DFT results

1. RuSi in #221, Pt substituting for Si (Pt_Si), Δμi ≤ 0 and vacancy E_f ≥ 0 as the only bounds on the rich limits, no limits from other compounds: RPBE on r2SCAN geometries (remark: not checked against measurements) defect formation energy of dissolved Pt, Ru-rich chemical potentials, bulk Pt reference 1.71 eV, defect formation energy of dissolved Pt, Si-rich chemical potentials, bulk Pt reference 2.18 eV
2. Mo3Al in Pm-3n, Mg on Mo's site: r2SCAN (remark: not checked against measurements) solution energy of Mg relative to bulk Mg and bulk Mo 1.85 eV
3. Al2Au in #225, Re substituting for Al (Re_Al): RPBE on r2SCAN geometries (remark: not checked against measurements; a moment differs between the k-meshes) solution energy of Re relative to bulk Re and bulk Al 3.30 eV
4. an extra W atom in hydrogenated amorphous silicon nitride (SiN:H) with 20% H, charge 0, mean over cells' lowest sites: r2SCAN+rVV10 on r2SCAN geometries (remark: not checked against measurements; the glass is a bond-switching model) solution energy with bulk tungsten as the reference state 2.31 eV, solution energy relative to an isolated W atom -6.05 eV
5. IrO2 in P42/mnm, B trapped at a vacancy of Ir, B next to 3 O, including the vacancy's formation, B taken from B2H6 with release of H2, removed Ir referred to the pure element: r2SCAN (remark: not checked against measurements) solution energy E_sol excluding zero-point energy -1.34 eV, E_sol (with ZPE) -1.63 eV
6. cubic titanium nitride (TiN) in Fm-3m, potassium substitutional on titanium, element-rich limits at μ_i = μ_i(pure element) or where a vacancy formation energy reaches zero, other compounds neglected: PBEsol on r2SCAN geometries (remark: not checked against measurements) defect formation energy of dissolved K, Ti-rich chemical potentials, bulk K reference 6.04 eV, defect formation energy of dissolved K, N-rich chemical potentials, bulk K reference 3.50 eV
7. NiSi2 in Fm-3m, Nb on Si's site: RPBE on r2SCAN geometries (remark: not checked against measurements) solution energy of Nb relative to bulk Nb and bulk Si 0.57 eV
8. single Ni impurity atom in a borosilicate glass of composition four B to 15 Si, charge state q = +1, electron chemical potential at midgap, average over the cells' most stable sites: r2SCAN (remark: not checked against measurements; the glass is a bond-switching model) solution energy with bulk nickel as the reference state 2.57 eV, solution energy relative to an isolated Ni atom -2.02 eV
9. Si2Ti in #63, Zn substituting for Ti (Zn_Ti), Δμi ≤ 0 and vacancy E_f ≥ 0 as the only bounds on the rich limits, no limits from other compounds: RPBE on r2SCAN geometries (remark: not checked against measurements) defect formation energy of dissolved Zn, Ti-rich chemical potentials, bulk Zn reference 3.72 eV, defect formation energy of dissolved Zn, Si-rich chemical potentials, bulk Zn reference 2.34 eV
10. a-GeS2, one Xe atom, most favorable site in one cell, center to nearest glass atom 2.87 Å before insertion, shortest contact after insertion 3.55 Å for Xe–S: r2SCAN+rVV10 (remark: not checked against measurements; a learned potential made the glass) solution energy E_sol (gas-phase reference, negative = bound) -0.01 eV, ΔZPE of dissolution 0.01 eV
11. Na atom inserted into amorphous GeSe, charge state q = +1, electron chemical potential at midgap, average over the cells' most stable sites: PBEsol on r2SCAN geometries (remark: not checked against measurements; a learned potential made the glass) solution energy with bulk sodium as the reference state -1.70 eV, solution energy relative to an isolated Na atom -2.85 eV
12. Mo atom inserted into amorphous ZrSiO4, charge state q = +1, electron chemical potential at midgap, average over the cells' most stable sites: PBEsol on r2SCAN geometries (remark: not checked against measurements; a learned potential made the glass) solution energy with bulk molybdenum as the reference state 2.94 eV, solution energy relative to an isolated Mo atom -4.18 eV
13. an extra Sn atom in amorphous La2O3, charge +3, Fermi level at mid-gap, mean over cells' lowest sites: r2SCAN (remark: not checked against measurements; a learned potential made the glass; an electronic state is unsure; the glass settled further in some cells) solution energy with bulk tin as the reference state 0.61 eV, solution energy relative to an isolated Sn atom -2.52 eV
14. an extra Pt atom in fluorosilicate glass (SiOF) with 7% F, charge 0, mean over cells' lowest sites: r2SCAN (remark: not checked against measurements; the glass is a bond-switching model) solution energy with bulk platinum as the reference state 3.64 eV, solution energy relative to an isolated Pt atom -2.03 eV
15. W in #223, interstitial C atom (C_i), energetically favored site, carbon surrounded by 5 W, supplied by CH4 decomposition giving off H2: PBEsol on rescaled r2SCAN geometries (remark: the same calculation in r2SCAN missed its lab check on heats of solution) solution energy E_sol excluding zero-point energy 3.09 eV, ZPE-corrected solution energy (ZPE from r2SCAN) 2.55 eV
16. extra Sc atom in methyl-doped organosilicate glass (SiCOH) at one CH3 to three Si, charge state q = +1, electron chemical potential at midgap, average over the cells' most stable sites: PBEsol on r2SCAN geometries (remark: not checked against measurements; the glass is a bond-switching model) solution energy with bulk scandium as the reference state -0.44 eV, solution energy relative to an isolated Sc atom -4.98 eV